{"formula": "Ca2S5O", "sg": "C2", "xc": "HSE06", "formation energy [eV per atom]": -1.05}